First-principles data

Calculations on an O atom (bonded to 4 Zn; 3.37 Å from the defect) at an O vacancy (charge 0; the missing O was bonded to 1 Ga and 3 Zn; nearest metals Zn at 1.5 Å, Zn at 1.6 Å, Zn at 1.9 Å, Ga at 1.9 Å and Zn at 3.7 Å) in amorphous Ga-Zn oxide (Ga:Zn = 1:1) with HSE06 on r2SCAN geometries (remark: such values missed their lab check; a learned potential made the glass) yield a NQCC C_Q for ¹⁷O of -1.94 MHz. With HSE06 on r2SCAN geometries, we obtain for an O atom (bonded to 3 Ga at 1.85 to 1.89 Å) (the 2nd highest in coupling of 3 such) in amorphous Ga-Zn oxide (Ga:Zn = 5:1) (defect-free, quenched sample 6) (remark: such values missed their lab check; a learned potential made the glass) a NQCC C_Q for ¹⁷O of 5.48 MHz. With HSE06 on r2SCAN geometries, we obtain for an O atom (bonded to 3 In; to 4 In without the defect; 2.70 Å from the defect) at an O vacancy holding one H (charge -1; as H on metal; the missing O was bonded to 4 In; nearest metals In at 2.0 Å, In at 2.2 Å, In at 2.4 Å, In at 2.6 Å and Ga at 3.4 Å) in amorphous In-Ga oxide (In:Ga = 2:1) (remark: such values missed their lab check; a learned potential made the glass; it may ionize in a larger cell; metals trap two of the electrons, and in HSE06 such forms are almost never as stable as charge +1; includes a lasting rearrangement of the glass) a NQCC C_Q for ¹⁷O of 4.37 MHz. With HSE06 on r2SCAN geometries, we obtain for an O atom (bonded to 2 Ga and 1 Zn; 3.91 Å from the defect) at interstitial H (charge -1; as H on metal; nearest metals Ga at 1.6 Å, Zn at 1.8 Å, Ga at 2.8 Å, Ga at 2.9 Å and Ga at 3.0 Å) in a-In–Ga–Zn–O with cation ratio In:Ga:Zn = 1:4:1 (remark: such values missed their lab check; a learned potential made the glass; usually not the lowest form at this charge) a NQCC C_Q for ¹⁷O of 6.05 MHz. With r2SCAN, we obtain for an O atom (neighbours In at 2.08 Å (which has 5 O), In at 2.16 Å (5 O), In at 2.34 Å (6 O); 2.19 Å from the defect) at an O vacancy holding two H (charge 0; as two H on metals; the missing O was bonded to 2 In, 1 Ga and 1 Zn; nearest metals Zn at 1.7 Å, Ga at 2.0 Å, In at 2.8 Å, In at 2.8 Å and In at 3.2 Å) in a-In–Ga–Zn–O with cation ratio In:Ga:Zn = 3:2:1 (remark: such values missed their lab check; a learned potential made the glass; includes a lasting rearrangement of the glass) a NQCC C_Q for ¹⁷O of 4.49 MHz and an EFG tensor asymmetry of 0.89. Calculations on an O atom (bonded to 2 Ga and 1 Zn; to 1 Ga and 2 Zn without the defect; 2.78 Å from the defect) at an O vacancy with one H 2.2 Å away (charge -1; as H on metal; the missing O was bonded to 1 Ga and 2 Zn; the metals nearest to the vacant site are In at 1.6 Å, In at 1.8 Å, Ga at 2.5 Å, Zn at 2.6 Å and Zn at 3.2 Å) in a-In–Ga–Zn–O with cation ratio In:Ga:Zn = 2:1:3 with r2SCAN (remark: such values missed their lab check; a learned potential made the glass; the structure isn't a minimum in HSE06; metals trap two of the electrons, and in HSE06 such forms are almost never as stable as charge +1; includes a lasting rearrangement of the glass) yield a NQCC C_Q for ¹⁷O of 5.24 MHz and an EFG tensor asymmetry of 0.55. With HSE06 on r2SCAN geometries, we obtain for an O atom (bonded to 4 In at 2.10 to 2.28 Å) in a-In–Ga–Zn–O with cation ratio In:Ga:Zn = 10:1:1 (pristine, quenched model 6) (remark: such values missed their lab check; a learned potential made the glass) a NQCC C_Q for ¹⁷O of -1.84 MHz. With HSE06 on r2SCAN geometries, we obtain for an O atom (bonded to 3 In; 2.29 Å from the defect) at an O vacancy with one H 2.9 Å away (charge -1; as H on metal; the missing O was bonded to 3 In and 1 Zn; the metals nearest to the vacant site are In at 1.9 Å, In at 2.1 Å, Zn at 2.2 Å, In at 2.2 Å and In at 3.6 Å) in a-In–Ga–Zn–O with cation ratio In:Ga:Zn = 4:1:1 (remark: such values missed their lab check; a learned potential made the glass; it may ionize in a larger cell; metals trap two of the electrons, and in HSE06 such forms are almost never as stable as charge +1) a NQCC C_Q for ¹⁷O of 3.86 MHz. Calculations on an O atom (bonded to 4 Zn; 3.58 Å from the defect) at interstitial H (charge -1; as a hydroxyl; nearest metals Zn at 2.5 Å, Ga at 2.5 Å, Zn at 2.6 Å, Zn at 2.7 Å and Zn at 3.0 Å) in amorphous Ga-Zn-O with Ga:Zn = 1:2 with r2SCAN (remark: such values missed their lab check; a learned potential made the glass; metals trap two of the electrons, and in HSE06 such forms are almost never as stable as charge +1; includes a lasting rearrangement of the glass) yield a NQCC C_Q for ¹⁷O of -2.45 MHz and an EFG tensor asymmetry of 0.14. Calculations on an O atom (bonded to 1 In and 3 Zn; 3.10 Å from the defect) at an O vacancy (charge +2; the missing O was bonded to 4 Zn; nearest metals Zn at 1.9 Å, Zn at 1.9 Å, Zn at 2.1 Å, Zn at 2.3 Å and Zn at 3.4 Å) in amorphous In-Zn-O with In:Zn = 1:5 with HSE06 on r2SCAN geometries (remark: such values missed their lab check; a learned potential made the glass; includes a lasting rearrangement of the glass; the sign means little, as η is near 1) yield a NQCC C_Q for ¹⁷O of 0.55 MHz. Calculations on an O atom (bonded to 1 In and 3 Zn; 3.67 Å from the defect) (the lower in coupling of 2 such) at interstitial H (charge +1; as a hydroxyl; nearest metals Zn at 2.2 Å, In at 2.5 Å, Zn at 2.5 Å, In at 2.5 Å and In at 2.6 Å) in a-In–Ga–Zn–O with cation ratio In:Ga:Zn = 5:1:6 with r2SCAN (remark: such values missed their lab check; a learned potential made the glass) yield a NQCC C_Q for ¹⁷O of -2.10 MHz and an EFG tensor asymmetry of 0.57. With HSE06 on r2SCAN geometries, we obtain for an O atom (bonded to 3 Ga; 3.41 Å from the defect) at interstitial H (charge +1; as a hydroxyl; nearest metals Ga at 2.2 Å, Ga at 2.5 Å, In at 2.6 Å, Ga at 2.8 Å and Ga at 3.0 Å) in amorphous In-Ga oxide (In:Ga = 1:5) (remark: such values missed their lab check; a learned potential made the glass) a NQCC C_Q for ¹⁷O of 4.92 MHz. With LAK on r2SCAN geometries, we obtain for an O atom (bonded to 2 Ga and 1 Zn; 3.25 Å from the defect) at an O vacancy (charge 0; the missing O was bonded to 2 Ga and 1 Zn; nearest metals Ga at 1.6 Å, Ga at 1.9 Å, Zn at 2.6 Å, Ga at 3.0 Å and Ga at 3.1 Å) in a-In–Ga–Zn–O with cation ratio In:Ga:Zn = 1:2:1 (remark: such values missed their lab check; a learned potential made the glass) a NQCC C_Q for ¹⁷O of 5.03 MHz. With r2SCAN, we obtain for an O atom (bonded to 1 In, 1 Ga and 2 Zn; 2.45 Å from the defect) at interstitial H (charge +1; as a hydroxyl; nearest metals In at 2.6 Å, In at 2.6 Å, In at 2.6 Å, Zn at 2.7 Å and Zn at 3.0 Å) in amorphous phase of InGaZnO4 (3 K/ps quench) (remark: such values missed their lab check; a learned potential made the glass) a NQCC C_Q for ¹⁷O of 4.45 MHz and an EFG tensor asymmetry of 0.35. Calculations on an O atom (bonded to 3 In and 1 Ga; 3.24 Å from the defect) at interstitial H (charge +1; as a hydroxyl; nearest metals Ga at 2.3 Å, In at 2.7 Å, In at 2.7 Å, In at 2.9 Å and In at 2.9 Å) in a-In–Ga–Zn–O with cation ratio In:Ga:Zn = 3:1:2 with r2SCAN (remark: such values missed their lab check; a learned potential made the glass; includes a lasting rearrangement of the glass) yield a NQCC C_Q for ¹⁷O of 2.52 MHz and an EFG tensor asymmetry of 0.50. With LAK on r2SCAN geometries, we obtain for an O atom (bonded to 2 Ga and 1 Zn; 3.89 Å from the defect) at an O vacancy with one H 2.6 Å away (charge -1; as H on metal; the missing O was bonded to 3 Ga; the metals nearest to the vacant site are Ga at 1.4 Å, Ga at 1.6 Å, Ga at 2.2 Å, Ga at 3.4 Å and Zn at 3.4 Å) in amorphous Ga-Zn-O with Ga:Zn = 2:1 (remark: such values missed their lab check; a learned potential made the glass; metals trap two of the electrons) a NQCC C_Q for ¹⁷O of 5.61 MHz. With r2SCAN, we obtain for an O atom (bonded to 3 In and 1 Zn at 1.91 to 2.46 Å) in amorphous In-Zn-O with In:Zn = 2:1 (pristine, quenched model 6) (remark: such values missed their lab check; a learned potential made the glass) a NQCC C_Q for ¹⁷O of 3.39 MHz and an EFG tensor asymmetry of 0.41. Calculations on an O atom (bonded to 2 In and 2 Zn at 1.97 to 2.19 Å) in amorphous In-Zn-O with In:Zn = 1:2 (pristine, quenched model 3) with HSE06 on r2SCAN geometries (remark: such values missed their lab check; a learned potential made the glass) yield a NQCC C_Q for ¹⁷O of 3.46 MHz. With LAK on r2SCAN geometries, we obtain for an O atom (bonded to 2 In and 1 Ga; 2.84 Å from the defect) at an O vacancy (charge +2; the missing O was bonded to 2 In and 1 Ga; nearest metals In at 2.3 Å, Ga at 2.3 Å, In at 2.4 Å, Ga at 3.2 Å and In at 3.4 Å) in amorphous In-Ga-O with In:Ga = 3:1 (remark: such values missed their lab check; a learned potential made the glass; includes a lasting rearrangement of the glass) a NQCC C_Q for ¹⁷O of 5.70 MHz. Calculations on an O atom (bonded to 3 In and 2 Zn; 3.32 Å from the defect) at an O vacancy (charge 0; the missing O was bonded to 3 In; nearest metals In at 2.0 Å, In at 2.3 Å, In at 2.6 Å, Zn at 3.2 Å and Zn at 3.3 Å) in amorphous In-Zn-O with In:Zn = 1:1 with HSE06 on r2SCAN geometries (remark: such values missed their lab check; a learned potential made the glass; it may ionize in a larger cell; the sign means little, as η is near 1) yield a NQCC C_Q for ¹⁷O of 0.85 MHz. With HSE06 on r2SCAN geometries, we obtain for an O atom (bonded to 4 In; 3.61 Å from the defect) at an O vacancy holding two H (charge +2; as one H on metal and a hydroxyl; the missing O was bonded to 3 In; nearest metals In at 2.0 Å, In at 2.3 Å, In at 2.7 Å, Zn at 2.8 Å and In at 3.5 Å) in amorphous In-Zn-O with In:Zn = 5:1 (remark: such values missed their lab check; a learned potential made the glass; the sign means little, as η is near 1) a NQCC C_Q for ¹⁷O of 3.16 MHz. Calculations on an O atom (bonded to 1 In, 2 Ga and 1 Zn; 2.48 Å from the defect) at an O vacancy holding two H (charge 0; as two H on metals; the missing O was bonded to 2 In and 1 Ga; nearest metals Ga at 1.8 Å, In at 2.1 Å, In at 2.5 Å, Ga at 3.0 Å and Zn at 3.0 Å) in a-In–Ga–Zn–O with cation ratio In:Ga:Zn = 2:3:1 with r2SCAN (remark: such values missed their lab check; a learned potential made the glass) yield a NQCC C_Q for ¹⁷O of 1.88 MHz and an EFG tensor asymmetry of 0.62. With r2SCAN, we obtain for an O atom (bonded to 1 In and 2 Ga; 3.92 Å from the defect) (the lower in coupling of 2 such) at interstitial H (charge +1; as a hydroxyl; nearest metals Ga at 2.4 Å, Ga at 2.5 Å, Ga at 2.5 Å, Zn at 2.6 Å and In at 3.1 Å) in amorphous In-Ga-Zn oxide (In:Ga:Zn = 1:3:2) (remark: such values missed their lab check; a learned potential made the glass) a NQCC C_Q for ¹⁷O of 4.88 MHz and an EFG tensor asymmetry of 0.23. With LAK on r2SCAN geometries, we obtain for an O atom (bonded to 4 Zn; 3.94 Å from the defect) at an O vacancy (charge +2; the missing O was bonded to 1 Ga and 3 Zn; nearest metals Zn at 2.2 Å, Ga at 2.3 Å, Zn at 2.5 Å, Zn at 2.6 Å and Ga at 3.1 Å) in a-In–Ga–Zn–O with cation ratio In:Ga:Zn = 1:3:6 (remark: such values missed their lab check; a learned potential made the glass; includes a lasting rearrangement of the glass; the sign means little, as η is near 1) a NQCC C_Q for ¹⁷O of -1.55 MHz.